First-principles data

compound & case & method & remark & result \\
\hline
isolated system of one neutral lithium atom and one neutral germanium atom & head-on approach along the lowest potential curve found, at the stated c.m. energy & scalar-relativistic ωB97M-V & not checked against measurements & distance of closest approach (at 1 eV) 1.657 Å; distance of closest approach (at 3 eV) 1.510 Å; distance of closest approach (at 10 eV) 1.196 Å; distance of closest approach (at 30 eV) 0.910 Å; distance of closest approach (at 100 eV) 0.654 Å; distance of closest approach (at 300 eV) 0.4503 Å \\
isolated system of one neutral arsenic atom and one neutral bismuth atom & head-on approach along the lowest potential curve found, at the stated c.m. energy & scalar-relativistic Hartree-Fock & not checked against measurements & distance of closest approach (at 300 eV) 0.954 Å; distance of closest approach (at 1000 eV) 0.706 Å; distance of closest approach (at 3000 eV) 0.514 Å \\
isolated system of one neutral silver atom and one neutral barium atom & head-on approach along the lowest potential curve found, at the stated c.m. energy & scalar-relativistic PBE0 & not checked against measurements & distance of closest approach (at 1 eV) 2.221 Å; distance of closest approach (at 3 eV) 2.053 Å; distance of closest approach (at 10 eV) 1.786 Å; distance of closest approach (at 30 eV) 1.518 Å; distance of closest approach (at 100 eV) 1.230 Å; distance of closest approach (at 300 eV) 0.987 Å \\
an isolated pair of neutral V and Ag atoms & lowest electronic state found, head-on collision, by centre-of-mass energy & scalar-relativistic r2SCAN & not checked against measurements; r2SCAN's free V atom has a configuration that isn't the lowest in CCSD(T) & distance of closest approach (at 1 eV) 1.925 Å; distance of closest approach (at 3 eV) 1.795 Å; distance of closest approach (at 10 eV) 1.568 Å; distance of closest approach (at 30 eV) 1.325 Å; distance of closest approach (at 100 eV) 1.049 Å; distance of closest approach (at 300 eV) 0.816 Å \\
an isolated pair of neutral Ga and Hf atoms & lowest electronic state found, head-on collision, by centre-of-mass energy & scalar-relativistic LDA & not checked against measurements & distance of closest approach (at 300 eV) 0.874 Å; distance of closest approach (at 1000 eV) 0.656 Å; distance of closest approach (at 3000 eV) 0.4805 Å \\
isolated system of one neutral iron atom and one neutral lanthanum atom & head-on approach along the lowest potential curve found, at the stated c.m. energy & scalar-relativistic r2SCAN & not checked against measurements; r2SCAN's free La atom has a configuration that isn't the lowest in CCSD(T) & distance of closest approach (at 1 eV) 1.608 Å; distance of closest approach (at 3 eV) 1.551 Å; distance of closest approach (at 10 eV) 1.433 Å; distance of closest approach (at 30 eV) 1.269 Å; distance of closest approach (at 100 eV) 1.051 Å \\
an isolated pair of neutral Zr and Nb atoms & lowest electronic state found, head-on collision, by centre-of-mass energy & scalar-relativistic r2SCAN & not checked against measurements; r2SCAN's free Zr atom has a configuration that isn't the lowest in CCSD(T) & distance of closest approach (at 1 eV) 1.719 Å; distance of closest approach (at 3 eV) 1.664 Å; distance of closest approach (at 10 eV) 1.541 Å; distance of closest approach (at 30 eV) 1.367 Å; distance of closest approach (at 100 eV) 1.133 Å; distance of closest approach (at 300 eV) 0.905 Å \\
isolated system of one neutral nickel atom and one neutral xenon atom & head-on approach along the lowest potential curve found, at the stated c.m. energy & scalar-relativistic ωB97M-V & not checked against measurements & distance of closest approach (at 1000 eV) 0.633 Å; distance of closest approach (at 3000 eV) 0.4545 Å \\
isolated system of one neutral boron atom and one neutral magnesium atom & head-on approach along the lowest potential curve found, at the stated c.m. energy & scalar-relativistic Hartree-Fock & not checked against measurements & distance of closest approach (at 1 eV) 1.808 Å; distance of closest approach (at 3 eV) 1.583 Å; distance of closest approach (at 10 eV) 1.273 Å; distance of closest approach (at 30 eV) 0.923 Å; distance of closest approach (at 100 eV) 0.627 Å; distance of closest approach (at 300 eV) 0.4304 Å \\
free pair of neutral zirconium atoms & head-on approach along the lowest potential curve found, at the stated c.m. energy & scalar-relativistic ωB97M-V & not checked against measurements & distance of closest approach (at 1000 eV) 0.652 Å; distance of closest approach (at 3000 eV) 0.466 Å \\
isolated system of one neutral silicon atom and one neutral xenon atom & head-on approach along the lowest potential curve found, at the stated c.m. energy & scalar-relativistic Hartree-Fock & not checked against measurements & distance of closest approach (at 1000 eV) 0.567 Å; distance of closest approach (at 3000 eV) 0.3788 Å \\
an isolated pair of neutral Co and Ta atoms & lowest electronic state found, head-on collision, by centre-of-mass energy & scalar-relativistic r2SCAN & not checked against measurements & distance of closest approach (at 300 eV) 0.840 Å; distance of closest approach (at 1000 eV) 0.639 Å; distance of closest approach (at 3000 eV) 0.4647 Å \\
isolated system of one neutral lithium atom and one neutral oxygen atom & head-on approach along the lowest potential curve found, at the stated c.m. energy & scalar-relativistic LDA & not checked against measurements & distance of closest approach (at 1000 eV) 0.1552 Å; distance of closest approach (at 3000 eV) 0.0748 Å \\
isolated system of one neutral sodium atom and one neutral iodine atom & head-on approach along the lowest potential curve found, at the stated c.m. energy & scalar-relativistic r2SCAN & not checked against measurements & distance of closest approach (at 1000 eV) 0.520 Å; distance of closest approach (at 3000 eV) 0.3479 Å \\
an isolated pair of neutral H and Y atoms & lowest electronic state found, head-on collision, by centre-of-mass energy & scalar-relativistic MP2 & not checked against measurements & distance of closest approach (at 1 eV) 1.273 Å; distance of closest approach (at 3 eV) 1.177 Å; distance of closest approach (at 10 eV) 0.981 Å; distance of closest approach (at 30 eV) 0.755 Å; distance of closest approach (at 100 eV) 0.518 Å; distance of closest approach (at 300 eV) 0.3258 Å \\
isolated system of one neutral iodine atom and one neutral cesium atom & head-on approach along the lowest potential curve found, at the stated c.m. energy & scalar-relativistic r2SCAN & not checked against measurements & distance of closest approach (at 1 eV) 2.366 Å; distance of closest approach (at 3 eV) 2.261 Å; distance of closest approach (at 10 eV) 2.035 Å; distance of closest approach (at 30 eV) 1.727 Å; distance of closest approach (at 100 eV) 1.354 Å; distance of closest approach (at 300 eV) 1.039 Å \\